Computed values

Crystal, Symmetry, System, Method, Remark, Result
a-In-Ga-O (cation ratio In:Ga = 1:2), -, "Ga atom (bonded to 4 O at 1.80 to 1.93 Å), no defects, quench #4", LAK on r2SCAN geometries, such values missed their lab check; a learned potential made the glass, quadrupole coupling C_Q of ⁷¹Ga -23.4 MHz
fcc Rh Σ9 (221)[1-10] symmetrical tilt grain boundary containing Mo, -, "replacing Rh, 2.31 solute atoms per nm²", DFT (r2SCAN), -, "shortest Mo-Rh distance 2.62 Å; Bader charge of the Mo solute 1.10 e; expansion normal to the boundary, relative to the clean one 0.02 Å"
a Ga vacancy near the interface of pseudomorphic In0.5Ga0.5As on InP(001), -, "2.3 Å into the In0.5Ga0.5As from interface 1, at a site bonded to 4 As, Fermi level at the VBM of In0.5Ga0.5As, against α-Ga", DFT (r2SCAN), one site in one model; the defect moves or rebonds away from this site; not converged with the cell's size; not checked against measurements, formation energy (charge +1) 2.82 eV; formation energy (charge 0) 3.24 eV; formation energy (charge -1) 3.53 eV
interstitial carbon near the interface between amorphous HfO2 and the underlying amorphous In3GaZn2O8, -, "0.9 Å into the amorphous In3GaZn2O8 from interface 2, bonded to 3 O at charge +4, bonded to 1 In + 2 O at charge +2", HISS, one site in one model; one charge is only metastable; includes a wider rearrangement of the stack; not converged with the cell's size; its depth differs with its charge; the same calculation in HSE06 missed its lab check, transition level above valence band of amorphous In3GaZn2O8 (+4/+3) 4.89 eV
diamond-cubic germanium, Fd-3m, "pair made of silicon at a substitutional site and nitrogen at a substitutional site, at the measured lattice, charge -1, Cs symmetry, local vibrational mode: the 4th highest of 5", DFT (r2SCAN), -, harmonic wavenumber 335 cm-1; harmonic wavenumber (³⁰Si in place of ²⁸Si at the defect's Si) 329 cm-1; harmonic wavenumber (¹⁵N in place of ¹⁴N at the defect's N) 333 cm-1
the reaction Si2H6* → 2 SiH3* on Mo(321) precovered with 6.3 Br per nm², -, 1.11 nm² cell, rev-vdW-DF2, "not checked against measurements; an adsorbed state may be short-lived; it may split as it lands; the layer rearranges into a higher form than its reference, and a lower one may exist", reaction energy (each species adsorbed separately) -2.14 eV
bilayer-stepped 4H-SiC(0001):H surface, -, "reaction AlCH3(g) + H* → AlH(CH3)* (insertion in a surface bond) at a surface C atom at a step's edge, 2.62 nm² supercell", rev-vdW-DF2//r2SCAN+rVV10, not checked against measurements, adsorption energy before reaction (negative if bound) -0.28 eV; reaction energy (from the separated reactants to the product) -1.18 eV
a shorted capacitor of tetragonal (P4mm) BaTiO3 (001) between Pt(001) electrodes, -, "17 cation planes thick, ending in BaO, fcc Pt strained to fit the film, abrupt single-domain model, with Pb in place of all the outermost cations at its top interface", r2SCAN+rVV10, not checked against measurements, difference between the polarities in the two interfaces' mean electron barrier (polarized up minus down) -0.36 eV; energy difference between the polarities (polarized up minus down) 0.37 J/m²; voltage on the top electrode that makes both polarities equally stable (to first order) -0.53 V
"CHCHCH* → CHCHC* + H*, Al/Cu-terminated θ-CuAl2(101)", -, -, r2SCAN+rVV10//rev-vdW-DF2, not checked against measurements; the surface itself rearranges, reaction energy (each species adsorbed separately) 0.05 eV
hydroxylated m-HfO2(001) surface at a bridging OH coverage of 7.6 nm⁻², -, "band of the antisymmetric Hf-O stretch of O bonded to two Hf and Mo (mixed with the skeletal bend at Mo bonded to Cl and five O; skeletal bend at Hf bonded to seven O; one mode per cell) at the reacting site before the step O-H* + O-MoO2Cl* → (O)2MoO2* + HCl (earlier: MoO2Cl2 binds at O-H and loses Cl as HCl), 1.1 nm² surface cell", DFT (PBEsol), "not checked against measurements; less sure, as it couples to atoms that were held", "infrared intensity (per cell, field normal to the surface) 54 km/mol"
a-SiO2 (4.1 OH/nm²), -, "loss peak (mostly the antisymmetric deformation of CH3 bonded to N; the lower in wavenumber of 2 such) in the infrared difference spectrum (after less before, reacting groups only, field normal to the surface, 20 cm-1 line width) of the step O-H* + O-Hf(C5H5)(NMe2)2* → (O)2Hf(C5H5)(NMe2)* + HNMe2 (earlier: HfCp(NMe2)3 binds at O-H and loses NMe2 as HNMe2), 1.5 nm² surface cell", r2SCAN+rVV10, "such values missed their lab check in r2SCAN+rVV10; one small patch, and a learned potential made the glass; the product may have lower forms", harmonic wavenumber 1444 cm-1
AP-stacked CdI2-type ZnBr2-on-ZrS2 bilayer in the AbC AcB registry, -, "anion positions in capital letters, lowest plane first, strained to remove the lattice mismatch", r2SCAN+rVV10, not checked against measurements, interlayer spacing between the facing atomic planes 3.149 Å; electrostatic potential step (vacuum above minus below) 96.4 mV; interlayer shear mode of rigid layers 16.5 cm-1; interlayer breathing mode of rigid layers 33.9 cm-1; electron transfer from the lower layer to the upper -2.59 ×10¹² cm⁻²
W-for-Si substitution at the coherent TiSi2(C54)(001)/O-terminated SiO2(α-quartz)(0001) interface, -, "in place of Si, 3.5 Å from the interface plane, 0.59 nm² per solute atom, 1:1 surface-cell supercell match, 0.1° in-plane twist, strain of -2.9% and -3.4% applied to SiO2, a < b < c", DFT (r2SCAN), "not checked against measurements; an idealized interface, with no sites tried inside the SiO2; may not be fully relaxed", segregation energy from a substitutional site in bulk TiSi2 (negative if bound) -0.44 eV
fluorite calcium fluoride, -, "oxygen at the fluorine position, net spin moment: 0 μB for charge +1, 1 μB for charge 0", DFT (r2SCAN), from an extrapolated curve; such values missed their lab check, "relaxation energy (charge +1, from the geometry of charge 0) 3.09 eV"
amorphous In-Zn oxide (In:Zn = 1:5), -, "Zn atom (bonded to 4 O at 1.88 to 2.11 Å), defect-free, quenched sample 3", LAK on r2SCAN geometries, such values missed their lab check; a learned potential made the glass, quadrupole coupling C_Q of ⁶⁷Zn -26.2 MHz
bilayer of H-MoSeTe (Te-Mo-Se from the bottom) on H-MoSeTe (Se-Mo-Te from the bottom) in AbA BcB stacking, -, "site letters run upward through the stack, cations lowercase and anions uppercase", rev-vdW-DF2, not checked against measurements, electrostatic potential step (vacuum above minus below) -33.1 mV; interlayer shear mode of rigid layers 15.7 cm-1; interlayer breathing mode of rigid layers 25.7 cm-1; splitting of the top two valence bands at K 47 meV; mean electrostatic potential at the upper layer's atoms minus the lower's -29.0 mV
Si–N bond cleavage by H3PO4 together with H3O⁺ in the silicon nitride cluster model Si(NH2)F2-N(SiH3)2 in aqueous solution, -, "associative reaction path, 1 M etchant as a preformed complex, 3 added explicit waters", ωB97M-V/C-PCM//B3LYP-D4, "this method missed its lab check; in ωB97M-V/SMD it lies below a neighboring minimum, so is no barrier from that side", "Gibbs energy of the fourth transition state relative to the separated reactants (H transfer, 25 °C) -46.9 kJ/mol"
ZnInGaO4, R3m, "Ce on Zn's site, ordered model, charge +2, no free-carrier scattering, 1e20 defects/cm³", r2SCAN + T-matrix and Boltzmann transport, "this method missed its lab check on dopants that give free carriers; the defect's scattering is probably a little low; the real, disordered material conducts heat much less well", mean phonon-defect scattering rate from the force-constant change alone (0.5 THz) 0.27 ns⁻¹; mean phonon-defect scattering rate from the force-constant change alone (1 THz) 5.0 ns⁻¹; mean phonon-defect scattering rate from the force-constant change alone (1.5 THz) 52 ns⁻¹; mean phonon-defect scattering rate from the force-constant change alone (2 THz) 120 ns⁻¹; mean phonon-defect scattering rate from the force-constant change alone (3 THz) 79 ns⁻¹; mean phonon-defect scattering rate from the force-constant change alone (4 THz) 42 ns⁻¹
Mg interface diffusion at the Cu(111) ∥ α-Al2O3(0001) CSL interface (Al-terminated), -, "lattices matched 13:4 by surface cells, in-plane rotation 13.9°, Al2O3 lattice strained to fit by -4.2% and -4.2%", RPBE, "the same calculation in r2SCAN missed its lab check; an idealized interface; metastable, as the host can rebuild around the defect; the cell's two interfaces act on each other across the thin layer", energy of the pair of substitutional Mg and a vacancy on Cu sites above the most stable state of Mg there 0.00 eV; energy of the Mg interstitial or interstitialcy above the most stable state of Mg there 0.67 eV
reaction Co(CO)3(NO)(g) → Co(s) + 3 CO(g) + NO(g), -, -, ωB97M(2) with measured sublimation enthalpies, the same calculation in ωB97M-V missed its lab check, reaction enthalpy at 298 K 4.28 eV
bixbyite yttria, -, "pair made of a hydrogen interstitial defect and hafnium at the yttrium position, charge -1, spin 1/2, on the Y site with 6 O at a mean 2.28 Å, about C1 symmetry, nucleus: H with 4 Y at 2.28 to 2.37 Å and 5 O at 2.54 to 2.61 Å, part of the defect, 4.23 Å from the atom with the most spin", DD-PBE0 on HSE06 geometries, -, isotropic ¹H hyperfine coupling a 0.11 MHz; axial ¹H hyperfine coupling b (A∥ = a + 2b) 0.40 MHz; net spin on the atom (in its Voronoi cell) 0.000 electrons
gas-phase proton-transfer reaction Si(CH3)4 + HI → SiI(CH3)3 + CH4, -, -, ωB97M-V//ωB97X-D3(BJ), this method missed its lab check on activation energies, "activation enthalpy at 298 K (from separated reactants, singlet path) 133.1 kJ/mol"
polar orthorhombic (Pca21) ZrO2 with Ca on 6.25% of the cation sites and compensating vacancies on 3.12% of the O sites, -, "(001) film at 0% biaxial strain, one quasi-random Zr30Ca2O62 cell", HSE06 on r2SCAN+rVV10 geometries, not checked against measurements; the polar phase is strongly distorted, computed band gap (counting any defect levels) 5.3 eV
heavily boron-doped 3C-SiC (F-43m) with 1.56% silicon-site substitution (7.6×10²⁰ cm⁻³), -, "neutral dopants on a regular lattice, r2SCAN cell of the dopant-free crystal, SOC off", HSE06 on r2SCAN geometries, this method missed its lab check, optical effective mass of the holes 0.682 m_e; unscreened plasma energy 1.24 eV
zincblende indium(III) phosphide, -, "pair made of oxygen at the phosphorus position and beryllium at the indium position, energetically preferred configuration in each charge state", hybrid DFT (HSE06), -, "change in formation energy at a hydrostatic volume change of -1.5% (charge +2, Fermi level at the valence band top) 102 meV; change in formation energy at a hydrostatic volume change of +1.5% (charge +2, Fermi level at the valence band top) -112 meV; change in formation energy at -2% biaxial strain in the (001) plane in the most favourable orientation (charge +2, Fermi level at the valence band top) 128 meV; change in formation energy at +2% biaxial strain in the (001) plane in the most favourable orientation (charge +2, Fermi level at the valence band top) 33 meV; change in formation energy at -1% strain under uniaxial stress along [110] in the most favourable orientation (charge +2, Fermi level at the valence band top) 88 meV; change in formation energy at +1% strain under uniaxial stress along [110] in the most favourable orientation (charge +2, Fermi level at the valence band top) 0 meV"
polar orthorhombic (Pca21) HfO2 with Sc on 6.25% of the cation sites and P on 6.25% of the cation sites, -, "stress-free, one quasi-random Hf28Sc2P2O64 cell", r2SCAN+rVV10, -, effective coordination number of Sc 6.0; mean bond length of Sc 2.121 Å; effective coordination number of Hf 6.3; mean bond length of Hf 2.113 Å; effective coordination number of P 4.4; mean bond length of P 1.617 Å
a-Ga-Zn-O (cation ratio Ga:Zn = 5:1), -, "Ga atom (bonded to 4 O at 1.80 to 1.90 Å), no defects, quench #7", r2SCAN with semicore states, such values missed their lab check; a learned potential made the glass, quadrupole coupling C_Q of ⁷¹Ga 17.9 MHz
reaction Ni(CH2CHCH2)2(g) + 2 SiH2I2(g) → NiSi(s) + SiI4(g) + 2 C2H4(g) + C2H2(g) + 2 H2(g), -, -, rev-vdW-DF2, "this method missed its lab check, putting depositions too far uphill", electronic reaction energy 0.70 eV; reaction free energy with each gas at 1 bar (200 °C) -1.30 eV; reaction free energy with each gas at 1 bar (300 °C) -1.68 eV; reaction free energy with each gas at 1 bar (400 °C) -2.05 eV
NaCl-type MgO–ZnO superlattice with (111) orientation, -, "1/1 cation-layer stacking, stress-free", r2SCAN+rVV10, not checked against measurements, energy relative to 0.5 rock-salt MgO + 0.5 wurtzite ZnO 73.5 meV per formula unit
hexagonal lanthana, P-3m1, "interstitial zirconium (Zr_i) diffusion, path: the lowest for long-range travel within one plane, charge +2", hybrid DFT (HSE06), a rival form or path lies close; the supercell may bias an open shell's anisotropy; not checked against measurements, slope of the migration barrier with tensile biaxial strain in the (001) plane 222 meV/%; slope of the migration barrier with tensile strain under uniaxial stress along [100] (minimum over orientations) -14 meV/%; slope of the migration barrier with tensile strain under uniaxial stress along [100] (maximum over orientations) 71 meV/%
amorphous 5:1:6 indium-gallium-zinc oxide, -, "Ga atom (bonded to 4 O at 1.82 to 1.94 Å), no defects, quench #5", r2SCAN with semicore states, such values missed their lab check; a learned potential made the glass, quadrupole coupling C_Q of ⁷¹Ga 24.0 MHz
alpha-quartz germania, -, "nitrogen at the oxygen position, net spin moment: 1 μB for charge 0, 0 μB for charge -1", DD-r2SCAN, such values missed their lab check, vertical emission energy if radiative (electron capture at charge 0) 1.66 eV; vertical photoionization energy (electron release from charge -1) 4.08 eV; vertical emission energy if radiative (hole capture at charge -1) 3.75 eV; vertical photoionization energy (hole release from charge 0) 6.16 eV